DFT results

With rev-vdW-DF2, we obtain for Ti(CH3C(CH2)CH3)CpCl2 adsorbed on Al-terminated γ-TiAl(110) a shortest C–Al bond length between adsorbate and surface of 2.11 angstrom, a shortest Cl–Al bond length between adsorbate and surface of 2.38 angstrom, a longest Ti-C bond length in the adsorbate of 2.40 angstrom, a longest C-C bond length in the adsorbate of 1.52 angstrom and a longest Ti-Cl bond length in the adsorbate of 2.54 angstrom.
Calculations on intact adsorbed hexafluorobutadiene on clean Ir(111) surface (adsorbed at an areal density of 0.98/nm²) with r2SCAN on r2SCAN+rVV10 geometries yield a work function with the adsorbate present of 6.40 eV.
Calculations on off-center O on the Ru site in Ru [P63/mmc] with r2SCAN + defect scattering theory (remark: another form has nearly the same energy) yield a Δρ_0,avg/c in the dilute limit of 7.68 μΩ cm per at.%, a dρ_0,a/dc (c → 0) of 8.14 μΩ cm per at.% and a c-axis residual resistivity per atomic percent in the dilute limit of 6.75 μΩ cm per at.%.
Calculations on the V_Al–P complex in AlIr [Pm-3m] (P coordinated by 8 Ir and 6 Al) with r2SCAN+rVV10 on rescaled r2SCAN geometries (remark: not checked against measurements; the real crystal is probably full of vacancies, unlike this ideal one; the small cell strains the interstitial, raising its energy) yield an E_b of interstitial P to the vacancy (no ZPE, E_b > 0 for attraction) of 4.61 eV and a trapping energy of interstitial phosphorus at the vacancy (positive if trapping is favourable, including r2SCAN zero-point energy) of 4.67 eV.